{"formula": "H interstitial close to the Ge(001)/Al2O3 interface", "case": "0.9 Å into the amorphous Al2O3 from interface 1, the upper (001) face of Ge against Al2O3, bonded to 1 O at charge +1, bonded to 1 O at charge -1, Fermi level at the VBM of Ge, against H2 molecules", "xc": "HISS", "remark": "one site in one model; not checked against measurements", "E^f (q = +1) [eV]": -0.91}
{"formula": "atomic O adsorbed on Ru(10-15) precovered with 2.2 tmm per nm²", "case": "1.35 nm² cell, tmm: trimethylenemethane", "xc": "optB88-vdW//rev-vdW-DF2", "remark": "the same calculation in rev-vdW-DF2 missed its lab check on clean surfaces; the layer rearranges into a lower form than its reference; the search may have missed a lower arrangement of the layer", "formation energy referenced to gas-phase H2O and H2 [eV]": -0.92, "ΔE_ads relative to the clean surface (positive = weaker adsorption) [eV]": -0.09}
{"formula": "HfCpCl2 adsorbed on Hf/N-terminated HfN(100)", "xc": "RPBE//rev-vdW-DF2", "remark": "the same calculation in rev-vdW-DF2 missed its lab check", "ΔE_f [Hf(s), CH4(g), HCl(g), H2(g) reference] [eV]": 1.72}
{"formula": "CH3C(CH)O adsorbed on the Pt(111) surface", "xc": "RPBE//rev-vdW-DF2", "remark": "the same calculation in rev-vdW-DF2 missed its lab check", "formation energy w.r.t. CH4(g) + H2O(g) + H2(g) [eV]": 3.98}
{"formula": "Si vacancy (V_Si) near the Al2O3/4H-SiC(0001) interface", "case": "3.3 Å into the 4H-SiC from interface 1, the Si face, (0001), of 4H-SiC against Al2O3, at a site bonded to 4 C, Fermi level at the VBM of 4H-SiC, against Si", "xc": "DFT-HSE06", "remark": "one site in one model; the defect moves or rebonds away from this site; not checked against measurements", "E^f (q = +2) [eV]": 3.90, "E^f (q = +1) [eV]": 5.29, "E^f (q = 0) [eV]": 7.40}
{"formula": "OCHCH2CO adsorbed on Ir(100)", "xc": "r2SCAN+rVV10//rev-vdW-DF2", "remark": "the same calculation in rev-vdW-DF2 missed its lab check", "formation energy w.r.t. H2O(g) + CH4(g) + H2(g) [eV]": 3.25}
{"formula": "Mo(NH3)Cp2 adsorbed on Mo/N-terminated β-Mo2N(001)", "xc": "optB88-vdW//rev-vdW-DF2", "remark": "the same calculation in rev-vdW-DF2 missed its lab check; an adsorbate's ring lies on the surface, and has nearly left its metal", "ΔE_f [Mo(s), CH4(g), NH3(g), H2(g) reference] [eV]": 8.46}
{"formula": "Cu(dmap) adsorbed on Al/Cu-terminated η2-CuAl(001) (axes b < c < a)", "case": "dmap: 1-dimethylamino-2-propoxide", "xc": "rev-vdW-DF2", "remark": "this method missed its lab check", "formation energy E_f with respect to solid copper and gaseous CH4, H2O, NH3 and H2 [eV]": 2.68}